Formula & Symmetry & System & Functional & Remark & Result \\
\hline
KMgCuSe2 & P2/c & pressurized to 6 GPa & r2SCAN+SOC & - & V/N 21.9 Å3/atom \\
Ga2AlTe3 & C2/m & +1.2% uniaxial strain along [010] & r2SCAN+D3(BJ) & - & V/N 31.0 Å3/atom \\
Lu2TaNbSe8 & P2 & - & PBEsol+DMFT & - & largest screened d-shell local moment in the paramagnetic phase 0.043 μB; instantaneous d-shell moment (maximum over sites) 1.659 μB \\
Mn3Ga & Fm-3m & - & HSE & - & min. optical phonon freq. at Γ (imag. as negative) 142.4 cm-1 \\
Sr2ScNbO6 & R-3 & - & SevenNet-0+D3(BJ) (machine-learned potential) & - & V/N 13.3 Å3/atom \\
TiNiGe & Pnma & +0.75% (001) biaxial strain & r²SCAN & - & longest center-to-vertex distance in the Ti coordination polyhedron 2.989 Å; strain perpendicular to the (001) plane -0.564 % \\
HgZn3Se4 & R3m & - & r²SCAN & without LO-TO splitting & highest optical phonon frequency at Γ 233 cm-1 \\
FePd2Cu & P4/mmm & - & PET-OMat-S (machine-learned potential) & - & formation enthalpy -0.10 eV/atom \\
KAgCdS2 & P2/c & - & r2SCAN+D4+SOC & - & formation enthalpy -0.83 eV/atom \\
ZnTiN2 & P3m1 & on the lattice of ZnHfN2 & HSE & - & calculated band gap 2.15 eV \\
In4GaAs4Sb & R3m & - & r2SCAN+D4 & doubtful: it includes the strain energy of another functional's geometry & formation enthalpy -0.31 eV/atom \\
InTaO4 & C2/m & - & BEEF-vdW & - & formation enthalpy -2.36 eV/atom \\
Ga3BN2P2 & P3m1 & - & MACE-MPA-0 (machine-learned potential) & without LO-TO splitting & highest optical phonon frequency at Γ 550 cm-1 \\
CsIF2 & P6_3/mmc & - & PET-MAD-S 1.6 (machine-learned potential) & - & second-order elastic constant C11 20.56 GPa; second-order elastic constant C12 9.27 GPa; second-order elastic constant C13 10.41 GPa; second-order elastic constant C33 18.25 GPa; second-order elastic constant C44 -1.74 GPa \\
B2NAs & P-4m2 & pressurized to 7.5 GPa & ωB97X & - & calculated lowest direct band-gap energy E_dir 5.546 eV \\
quaternary Heusler CrFeCoGa & F-43m & - & SCAN & doubtful: it includes the strain energy of another functional's geometry & formation enthalpy 0.02 eV/atom \\